DFT results

ZnBeSi₂N₄ in I4̄, p-type conduction by r2SCAN+SOC -> Seebeck coefficient at 300 K (doping 1e+18 per cm³) 697 μV/K, Seebeck coefficient at 300 K (doping 1e+19 per cm³) 499 μV/K, Seebeck coefficient at 300 K (doping 1e+20 per cm³) 305 μV/K, Seebeck coefficient at 300 K (doping 1e+21 per cm³) 150 μV/K
Zn₃WN₄ in I4̄2m, p-type conduction by r2SCAN+SOC -> Seebeck coefficient at 300 K (doping 1e+18 per cm³) 673 μV/K, Seebeck coefficient at 300 K (doping 1e+19 per cm³) 475 μV/K, Seebeck coefficient at 300 K (doping 1e+20 per cm³) 284 μV/K, Seebeck coefficient at 300 K (doping 1e+21 per cm³) 115 μV/K
YInSe₂ in R3̄m, p-type conduction by r2SCAN+SOC (remark: The undoped crystal's own electrons and holes change the coefficient by 10 μV/K or more up to 10¹⁸ per cm³ at 900 K, and the second set's often at heavier doping and lower temperature too. Those values hang on the gap, and on giving electrons and holes the same relaxation time. r2SCAN usually makes a gap too narrow. HSE06 gives these bands a gap of 1.15 eV) -> Seebeck coefficient at 300 K (doping 1e+18 per cm³) 318 μV/K, Seebeck coefficient at 300 K (doping 1e+19 per cm³) 140 μV/K, Seebeck coefficient at 300 K (doping 1e+20 per cm³) 39 μV/K
HfTi₂Ni₂Pd₂As₄ in Pm, p-type conduction by r2SCAN+SOC (remark: The undoped crystal's own electrons and holes change the coefficient by 10 μV/K or more up to 10²⁰ per cm³ at 300 K, up to 10²¹ at 600 K and up to 10²¹ at 900 K, and the second set's often at heavier doping and lower temperature too. Those values, of which some even have their sign reversed, hang on the overlap, and on giving electrons and holes the same relaxation time. r2SCAN can close a real gap. HSE06 gives these bands no gap) -> Seebeck coefficient at 300 K (doping 1e+18 per cm³) -6 μV/K, Seebeck coefficient at 300 K (doping 1e+19 per cm³) -4 μV/K, Seebeck coefficient at 300 K (doping 1e+20 per cm³) 13 μV/K, Seebeck coefficient at 300 K (doping 1e+21 per cm³) 50 μV/K
K2HgO2 in I4/mmm, electrons by r2SCAN+SOC -> Seebeck coefficient at 300 K (doping 1e+18 per cm³) -636 μV/K, Seebeck coefficient at 300 K (doping 1e+19 per cm³) -438 μV/K, Seebeck coefficient at 300 K (doping 1e+20 per cm³) -241 μV/K, Seebeck coefficient at 300 K (doping 1e+21 per cm³) -62 μV/K
beta-Na₂ThF₆, n-type carriers by HSE06+SOC -> Seebeck coefficient at 300 K (doping 1e+18 per cm³) -529 μV/K, Seebeck coefficient at 300 K (doping 1e+19 per cm³) -333 μV/K, Seebeck coefficient at 300 K (doping 1e+20 per cm³) -156 μV/K, Seebeck coefficient at 300 K (doping 1e+21 per cm³) -48 μV/K
ScSnSe₃ in Cmc2₁, p-type conduction by HSE06+SOC -> Seebeck coefficient at 300 K (doping 1e+18 per cm³) 2 μV/K, Seebeck coefficient at 300 K (doping 1e+19 per cm³) 2 μV/K, Seebeck coefficient at 300 K (doping 1e+20 per cm³) 2 μV/K, Seebeck coefficient at 300 K (doping 1e+21 per cm³) -1 μV/K
chalcopyrite MgSnP₂, n-type carriers by HSE06+SOC -> Seebeck coefficient at 300 K (doping 1e+18 per cm³) -265 μV/K, Seebeck coefficient at 300 K (doping 1e+19 per cm³) -104 μV/K, Seebeck coefficient at 300 K (doping 1e+20 per cm³) -91 μV/K, Seebeck coefficient at 300 K (doping 1e+21 per cm³) -62 μV/K
paraelectric hexagonal YGaO₃, p-type conduction by r2SCAN+SOC -> Seebeck coefficient at 300 K (doping 1e+18 per cm³) 590 μV/K, Seebeck coefficient at 300 K (doping 1e+19 per cm³) 394 μV/K, Seebeck coefficient at 300 K (doping 1e+20 per cm³) 208 μV/K, Seebeck coefficient at 300 K (doping 1e+21 per cm³) 81 μV/K
CaBi₄O₉ in P2/c, n-type carriers by HSE06+SOC -> Seebeck coefficient at 300 K (doping 1e+18 per cm³) -532 μV/K, Seebeck coefficient at 300 K (doping 1e+19 per cm³) -334 μV/K, Seebeck coefficient at 300 K (doping 1e+20 per cm³) -149 μV/K, Seebeck coefficient at 300 K (doping 1e+21 per cm³) -54 μV/K
Na₂CO₃ in C2/m, p-type conduction by r2SCAN+SOC -> Seebeck coefficient at 300 K (doping 1e+18 per cm³) 691 μV/K, Seebeck coefficient at 300 K (doping 1e+19 per cm³) 493 μV/K, Seebeck coefficient at 300 K (doping 1e+20 per cm³) 297 μV/K, Seebeck coefficient at 300 K (doping 1e+21 per cm³) 121 μV/K
Ba₂GeP₂ in P2₁/c, n-type carriers by r2SCAN+SOC (remark: The undoped crystal's own electrons and holes change the coefficient by 10 μV/K or more up to 10¹⁸ per cm³ at 600 K and up to 10¹⁹ at 900 K, and the second set's often at heavier doping and lower temperature too. Those values hang on the gap, and on giving electrons and holes the same relaxation time. r2SCAN usually makes a gap too narrow. HSE06 gives these bands a gap of 0.94 eV) -> Seebeck coefficient at 300 K (doping 1e+18 per cm³) -518 μV/K, Seebeck coefficient at 300 K (doping 1e+19 per cm³) -323 μV/K, Seebeck coefficient at 300 K (doping 1e+20 per cm³) -151 μV/K, Seebeck coefficient at 300 K (doping 1e+21 per cm³) -35 μV/K